Simulation summary

At the r²SCAN level, a neutral Fe antisite on the Sc site (site 2 of 5) in Sc-Fe-Al compound Sc12FeAl3 in P4/mmm (32-atom cell) (remark: doubtful) shows a density of states within about 0.4 eV of the Fermi level of 1.001 states/eV per atom, a spin polarisation near the Fermi level of 30.37 % and a net spin moment of the cell of 2.007 μB.

At the LDA level, a neutral interstitial O atom in Cu-Al compound CuAl5 in P-3m1 (24-atom cell) shows a density of states within about 0.4 eV of the Fermi level of 0.340 states/eV per atom.

According to GGA-PBEsol, a neutral Ba vacancy defect in BaInP (barium indium phosphide) in P4/nmm (24-atom cell) has a density of states within about 0.4 eV of the Fermi level of 0.501 states/eV per atom.

At the GGA-PBEsol level, a neutral Rh antisite on the Ti site in TiRhP (titanium rhodium phosphide) in P31m (27-atom cell) shows a density of states within about 0.4 eV of the Fermi level of 0.655 states/eV per atom.

At the SG4 level, Sb substituting for Si in AuAg2SiSe4 in I-42m (1 in 4) shows a density of states within about 0.4 eV of the Fermi level of 0.457 states/eV per atom.

According to GGA-PBEsol, an In dopant on a Sn site in Zr-Zn-Sn compound Zr5ZnSn3 in P6_3/mcm (1 in 12) has a density of states within about 0.4 eV of the Fermi level of 0.740 states/eV per atom.

At the r²SCAN level, a neutral In vacancy (13-fold site) in Ni6AuAg3In2 in P3m1 (36-atom cell) shows a density of states within about 0.4 eV of the Fermi level of 1.094 states/eV per atom.

At the HSE level, ordered Ba0.5Sr0.125Ca0.375 in P4/mmm shows a density of states within about 0.4 eV of the Fermi level of 1.368 states/eV per atom.

According to HSE, a Zn dopant on a Cr site in L12-ordered Pt3Cr (1 in 8) has a density of states within about 0.4 eV of the Fermi level of 0.738 states/eV per atom, a spin polarisation near the Fermi level of 27.36 %, a net spin moment of the cell of 23.01 μB and a largest spin moment on one atom of 3.442 μB.

At the GGA-PBEsol level, NpSbTe in P4/nmm shows a density of states within about 0.4 eV of the Fermi level of 2.293 states/eV per atom, a spin polarisation near the Fermi level of 89.29 % and a largest spin moment on one atom of 3.593 μB.

According to HSE, Nb3Rh in Fm-3m has a density of states within about 0.4 eV of the Fermi level of 0.543 states/eV per atom.

At the r²SCAN level, a Co dopant on a Rh site (next to 8 Al and 6 Rh) in Rh-Cu-Al compound Rh4CuAl3 in Pmmm (1 in 16) shows a density of states within about 0.4 eV of the Fermi level of 0.396 states/eV per atom.

At the LDA level, a Ge dopant on a Si site in CoAl6Si2 (cobalt aluminum silicide) in P31m (1 in 12) shows a density of states within about 0.4 eV of the Fermi level of 0.266 states/eV per atom.

At the HSEsol level, IrSn in P-3m1 shows a density of states within about 0.4 eV of the Fermi level of 0.299 states/eV per atom.

At the r²SCAN level, a Bi dopant on a Ti site in anti-CdI2-type dititanium oxide (1 in 18) shows a density of states within about 0.4 eV of the Fermi level of 0.484 states/eV per atom.

At the r²SCAN+rVV10 level, Ti4Co3Ni in Amm2 shows a density of states within about 0.4 eV of the Fermi level of 0.783 states/eV per atom.